ZnPbSSe (P3m1); PBEsol; reciprocal of the direction-averaged inverse hole effective mass 0.799 m₀; G_VRH 22.57 GPa; E_VRH 59.47 GPa; stiffness matrix element C11 89.97 GPa; stiffness matrix element C12 34.72 GPa
Be6Te5O (P31m); LDA; reciprocal of the direction-averaged inverse hole effective mass 0.355 m₀; G_VRH 48.66 GPa; E_VRH 120.3 GPa; highest zone-center phonon frequency of the computed cell 636.9 1/cm; mixing energy relative to BeO and BeTe in the P63mc structure 180.9 meV/atom; isotropic Poisson ratio (VRH) 0.236
ordered K0.5Li2.5Bi (P3m1); r2SCAN; reciprocal of the direction-averaged inverse hole effective mass 0.409 m₀
HfTlKF6 (P312); PBEsol (remark: doubtful); reciprocal of the direction-averaged inverse hole effective mass 5.643 m₀
GaMnInF6 (P312); AM05; reciprocal of the direction-averaged inverse hole effective mass 3.772 m₀; maximum local spin moment 4.601 Bohr magnetons
Cs2RbK3TeS2Se3 (P1); PBEsol; reciprocal of the direction-averaged inverse hole effective mass 2.627 m₀; G_VRH 6.97 GPa; E_VRH 18.15 GPa; highest zone-center phonon frequency of the computed cell 366.1 1/cm; mixing energy relative to Rb3K3TeS2Se3 and Cs3K3TeS2Se3 in the R3 structure 1.305 meV/atom; isotropic Poisson ratio (VRH) 0.303
Sr2RuH6 (Fm-3m); r2SCAN (remark: doubtful); reciprocal of the direction-averaged inverse hole effective mass 6.198 m₀
InNaRb2F6 (I4/m); LDA (remark: doubtful); reciprocal of the direction-averaged inverse hole effective mass 3.543 m₀
AuSr2O2Cl (R-3m); vdW-DF2 (remark: doubtful); reciprocal of the direction-averaged inverse hole effective mass 6.737 m₀
PbCd2O4 (C2/m); PBEsol; reciprocal of the direction-averaged inverse hole effective mass 1.142 m₀; G_VRH 21.55 GPa; E_VRH 58.79 GPa; polycrystalline longitudinal sound velocity 3.502 km s⁻¹
CsGeSe3 (P-1); r2SCAN (remark: doubtful); reciprocal of the direction-averaged inverse hole effective mass 1.716 m₀
ZrZn2O4 (Imma); vdW-DF; reciprocal of the direction-averaged inverse hole effective mass 1.481 m₀
CdBe3SeTe3 (R3m); TM; reciprocal of the direction-averaged inverse hole effective mass 0.379 m₀
KCaP (P4/nmm); PBEsol; reciprocal of the direction-averaged inverse hole effective mass 1.181 m₀; G_VRH 11.78 GPa; E_VRH 30.73 GPa; stiffness matrix element C11 53.25 GPa; stiffness matrix element C12 3.92 GPa
In3Hg2Na3Te8 (P-4); r2SCAN; reciprocal of the direction-averaged inverse hole effective mass 0.352 m₀
ordered SrZn1.5Cd0.5O3 (C2); PBEsol (remark: doubtful); reciprocal of the direction-averaged inverse hole effective mass 1.064 m₀
InRbS2 (I4/mcm); r2SCAN; reciprocal of the direction-averaged inverse hole effective mass 0.835 m₀
ordered Cd0.2Hg0.4Zn0.4S (Imm2); LDA (remark: doubtful: the gap is so narrow that the bands may be inverted); reciprocal of the direction-averaged inverse hole effective mass 0.122 m₀
HfAlScMgN4 (P2/m); PBEsol; reciprocal of the direction-averaged inverse hole effective mass 0.605 m₀; G_VRH 148.0 GPa; E_VRH 361.1 GPa; highest zone-center phonon frequency of the computed cell 665.5 1/cm; mixing energy relative to MgSc2HfN4 and MgAl2HfN4 in the P2/m structure 59.44 meV/atom; isotropic Poisson ratio (VRH) 0.220
Fe4AsP3Te4 (P1); r2SCAN (remark: doubtful); reciprocal of the direction-averaged inverse hole effective mass 1.097 m₀
YIn5O9 (Cm); LDA; reciprocal of the direction-averaged inverse hole effective mass 1.285 m₀
ordered AlTe0.5Se0.5 (P-6m2); r2SCAN+D3(BJ); reciprocal of the direction-averaged inverse hole effective mass 0.433 m₀
Pd2SiGeS6 (Cm); TASK; reciprocal of the direction-averaged inverse hole effective mass 1.141 m₀
half-Heusler ZrPdGe (F-43m); LDA; reciprocal of the direction-averaged inverse hole effective mass 0.526 m₀; G_VRH 62.00 GPa; E_VRH 164.0 GPa; stiffness matrix element C11 213.0 GPa; stiffness matrix element C12 125.0 GPa